PET-OMat-S (machine-learned potential) run on Mn3Si in Pm-3m, on the lattice of Mn3Ge finished: shear modulus (Hill average) = 90.03 GPa, Young's modulus (Hill average) = 235.9 GPa, elastic constant C11 = 274.8 GPa, elastic constant C12 = 172.8 GPa, elastic constant C44 = 131.7 GPa, Poisson's ratio (Hill average) = 0.310
EAM (force field) run on Mo₅W₄Al in P4/mmm, constrained to the Ta₅W₄Al lattice finished: shear modulus (Hill average) = 88.05 GPa, Young's modulus (Hill average) = 223.3 GPa, elastic constant C11 = 367.4 GPa, elastic constant C12 = 143.5 GPa, elastic constant C13 = 106.9 GPa, elastic constant C33 = 154.2 GPa